Calculations on a free-standing 2D crystal of P1 Se4 Y1 with HSE06 hybrid DFT yield an E_vac − E_CBM of 4.25 eV. Calculations on the (110) surface of PdCu4Zn5 (P4/mmm) (8.3 Å film) with SOGGA yield a calculated E_gap of 0.00 eV. Calculations on the Si_Au[0] defect (5-fold site) in tetragonal Al4 Au2 Si1 Y1 (P4/nmm) (supercell size: 32 atoms, reference: pure elements) with HSE06 hybrid DFT (remark: doubtful: it includes the strain energy of another functional's geometry) yield an E_f of 2.44 eV. Calculations on tetragonal Ir1 Pt1 Sc2 (P4/mmm) with r2SCAN meta-GGA yield a lattice constant a of 3.234 Å, a c-axis lattice parameter of 6.550 Å, a density ρ of 11.56 g/cm³, a mean NN distance of 2.809 Å and a smallest interatomic separation of 2.804 Å. With WC, we obtain for rhombohedral Al2 Cu2 Ti1 (R-3m) (remark: doubtful: it includes the strain energy of another functional's geometry) a mixing enthalpy with respect to I4/m TiCu4 and I4/m TiAl4 of -27.40 meV atom⁻¹. With PBEsol+DMFT, we obtain for a neutral Ne interstitial in CaInVF6 (P312) (27-atom cell) a largest paramagnetic-state d-shell local moment at long times of 1.964 μ_B and a highest instantaneous on-site magnetic moment of the d electrons of 2.084 μ_B. With r2SCAN+SOC, we obtain for the (100) face of tetragonal Ca2 Pd2 Sr1 (P4/mbm) (11.8 Å thick film) a surface energy γ of 0.68 J/m2. With PET-OMAD-S (machine-learned potential), we obtain for the (010) surface of BiGaSe3 (P21/m) (15.6 Å film) (remark: doubtful: the cells may differ in a second way, such as a distortion that only some of them made, so their differences needn't come from the stated change) a surface energy γ of 0.17 J/m2. Calculations on dolomite-type MnB2SnO6 with DFT (PBEsol) yield a calculated maximum bandgap in the neighbourhood of the Fermi energy of 1.218 eV and a calculated energy gap between occupied and unoccupied states of 1.218 eV. With r2SCAN meta-GGA, we obtain for the (10-10) face of hexagonal Fe6 Ge2 P1 (P-62m) (10.9 Å thick film) a vacuum work function of 4.59 eV. With PET-MAD-S 1.6 (machine-learned potential), we obtain for monoclinic Al5 As4 In1 Sb2 (Pm) a Voigt–Reuss–Hill shear modulus of 31.94 GPa, a Young's modulus (Voigt–Reuss–Hill average) of 81.16 GPa, a highest Γ-point phonon frequency of the simulation cell of 356.6 1/cm, a mixing enthalpy with respect to Pm InAl5Sb6 and Pm InAl5As6 of 37.58 meV atom⁻¹, a Poisson's ratio (Hill) of 0.271 and a Vickers hardness (empirical model) of 4.822 GPa. Calculations on a free-standing 2D crystal of I2 S2 Zr1 with r2SCAN+rVV10 yield an E_vac − E_CBM of 4.57 eV. Calculations on Ti4FeRu3Al8 (P-43m) with SCAN yield a directional harmonic mean hole mass ⟨1/m_h*⟩⁻¹ of 0.730 m0. With r2SCAN meta-GGA, we obtain for the (110) face of tetragonal Cd2 S1 Se1 (I-42d) (8.4 Å thick film) an ionization energy of 6.13 eV. Calculations on the (10-10) face of trigonal Ba2 S3 Sr1 (P-3m1) (7.6 Å thick film) with HSE06 hybrid DFT yield an ionization energy of 5.39 eV. Calculations on the (10-10) face of trigonal Cs2 F6 Pb1 (P-3m1) (11.1 Å thick film) with HISS+SOC yield an ionization energy of 9.53 eV. Calculations on the (110) face of tetragonal Cu1 Ge1 Sr1 (I41md) (4.6 Å thick film) with r2SCAN+D3(BJ) yield a vacuum work function of 2.54 eV. With WC, we obtain for the Cu_Rh defect (13-fold site) in tetragonal Al2 Mo1 Rh3 (P4/mmm) (site fraction 1/12) (remark: doubtful: it includes the strain energy of another functional's geometry) a substitution energy of 1.47 eV. Calculations on the O_i[0] defect in tetragonal Ge1 O8 Zr3 (I-42m) (simulation box of 24 atoms) with HSE06 hybrid DFT yield a calculated maximum bandgap in the neighbourhood of the Fermi energy of 5.621 eV and a calculated energy gap between occupied and unoccupied states of 5.621 eV. With rev-vdW-DF2, we obtain for a neutral Ni-on-Ti antisite in TiNiSi4 (C2/m) (36-atom cell) an electronic density of states near the Fermi level (within about 0.4 eV) of 0.378 states/eV per atom. With HSEsol, we obtain for monoclinic Mn1 S6 Ta2 (C2/m) a maximum local spin moment of 2.164 μ_B. With r2SCAN+rVV10, we obtain for the (010) face of orthorhombic Al5 Cu2 Ir2 Ni1 (Amm2) (4.2 Å thick film) a calculated E_gap of 0.00 eV. Calculations on TaMoN (P4/nmm) with HSE06 hybrid DFT yield an electronic density of states near the Fermi level (within about 0.4 eV) of 0.215 states/eV per atom. Calculations on the V_Sn[0] defect (6-fold site) in orthorhombic Cs1 Hg1 Rb1 Sn1 (Amm2) (supercell size: 32 atoms, reference: pure elements) with SOGGA (remark: doubtful: it includes the strain energy of another functional's geometry) yield an E_f of 1.37 eV. Calculations on the (110) surface of AgCu5 (Amm2) (6.7 Å film) with r2SCAN meta-GGA yield a mean NN distance of 2.448 Å, a slab thickness d between the centres of the outermost atoms of 5.725 Å and a smallest interatomic separation of 2.382 Å. Calculations on the Ge_Cl[0] defect (site 2 of 2) in rhombohedral Cl6 Ge1 Li2 Pb1 (R3) (simulation box of 40 atoms) with WC yield a net spin magnetic moment per cell of 1 μ_B and a maximum local spin moment of 0.596 μ_B. Calculations on tetragonal Fe4 Ni1 Pd4 (I4/mmm) with HSE06 hybrid DFT (remark: doubtful: the cells may be in different spin or electronic states, so their differences needn't come from the stated change) yield a total magnetic moment per atom of 1.64 μB/atom. With MACE-MPA-0 (machine-learned potential), we obtain for the Ir_Co defect in hexagonal Co1 W1 (P63/mmc) (site fraction 1/18) a substitution energy of -0.19 eV. Calculations on monoclinic S6 Se1 Te1 Ti4 (Cm) with mBEEF (remark: doubtful: it includes the strain energy of another functional's geometry) yield a mixing enthalpy with respect to Pm Ti2S3Se and Pm Ti2S3Te of 2.751 meV atom⁻¹. Calculations on trigonal Sb2 Se5 Sn2 (P-3m1) with HISS yield a calculated maximum bandgap in the neighbourhood of the Fermi energy of 0.476 eV and a calculated energy gap between occupied and unoccupied states of 0.476 eV. With rSCAN, we obtain for monoclinic Cd1 Ga2 In2 Se4 Te4 Zn1 (C2) a calculated E_gap of 1.24 eV. With PET-MAD-S 1.6 (machine-learned potential), we obtain for the Li_i[0] defect in monoclinic Bi3 Cu1 O6 (P2/m) (supercell size: 40 atoms, reference: pure elements) an E_f of -1.76 eV.